First-principles data

crystal; space group; case; theory; avg. 1NN radial relaxation around the defect (+ outward, − inward) [Å]; largest displacement magnitude among host-lattice atoms [Å]
MgSnN2; P3m1; neutral Mg vacancy, under -2% of biaxial strain in the (0001) plane, 36-atom cell; GGA-PBE; 0.155; 0.198
C2SiTa; P3m1, no. 156; neutral antisite silicon on the carbon sublattice (site 5 of 6), 36-atom cell; GGA-PBEsol; 0.354; 0.662
CdMg4Se5; Cm, no. 8; neutral selenium vacancy (site 1 of 5), 30-atom cell; r²SCAN; -0.295; 0.908
InGaPAs; P3m1; neutral Ga-on-In antisite, 36-atom cell; GGA-PBEsol; -0.136; 0.154
TaSSe; P63mc; neutral Ta vacancy, 24-atom cell; PBE+D3(BJ); 0.021; 0.127
Li2NbBiO6; R3; neutral Bi-on-Nb antisite, 40-atom cell; GGA-PBE; 0.125; 0.174
CNNb2; R-3m, no. 166; neutral antisite carbon on the nitrogen sublattice, 28-atom cell; r²SCAN; -0.045; 0.047
O8Ti3Zr; Cmmm, no. 65; neutral titanium vacancy (site 2 of 2), 24-atom cell; GGA-PBEsol; 0.201; 0.333
In2GaN3; C2/m; neutral Ga vacancy, under +2.25% of biaxial strain in the (10-10) plane ({211} on the underlying cubic axes), 24-atom cell; DFT-LDA; 0.163; 0.211
CuPt-type AsGa2Sb; -; neutral arsenic vacancy, 28-atom cell; GGA-PBEsol; -0.625; 2.361
Cl6CsPdRb; F-43m, no. 216; neutral rubidium vacancy, 36-atom cell; r²SCAN; 0.069; 0.080
C4Si; R3m, no. 160; neutral carbon vacancy (site 1 of 8), 40-atom cell; GGA-PBE; 0.183; 0.243
BaI2; P31m, no. 157; neutral barium vacancy (site 2 of 2), 27-atom cell; GGA-PBE; 0.170; 0.555
WFeCo2Sb2; Pmma; neutral Sb vacancy (next to 5 Co, 4 Fe and 2 W), 24-atom cell; GGA-PBEsol; -0.397; 1.119
Hg2Zn3S5; P1; neutral Hg-on-S antisite (site 2 of 5), 30-atom cell; GGA-PBEsol; 0.263; 0.284
La2Sb; I4/mmm, no. 139; neutral antimony vacancy, 30-atom cell; GGA-PBEsol; 0.022; 0.058
Ge7Si2Sn; Cm, no. 8; neutral tin vacancy, 40-atom cell; r²SCAN; -0.375; 0.497
CaGa2P2; P6_3/mmc, no. 194; neutral antisite gallium on the phosphorus sublattice, 30-atom cell; GGA-PBE; 0.053; 0.135
Ag3Cu3Sn2; Pmm2, no. 25; neutral silver vacancy (site 2 of 2), under -0.75% of biaxial strain in the (100) plane (on the ordered crystal's own axes), 32-atom cell; DFT-LDA; -0.067; 0.282
BrPPt; P3m1, no. 156; neutral phosphorus vacancy, 27-atom cell; r²SCAN+D3(BJ); 0.115; 0.294
Ga4S2SeTe; R3m, no. 160; neutral selenium vacancy, 32-atom cell; PBE+D3(BJ); -0.188; 0.194
InBTeF4; F-43m; neutral In vacancy, 28-atom cell; GGA-PBE; 0.047; 0.189
C2TaV; P4/mmm, no. 123; neutral carbon vacancy (next to 4 Ta and 2 V), 32-atom cell; GGA-PBE; 0.095; 0.131
O3-NaO2Rh; R-3m, no. 166; neutral sodium vacancy, under -3% of biaxial strain in the (0001) plane, 28-atom cell; GGA-PBEsol; 0.044; 0.091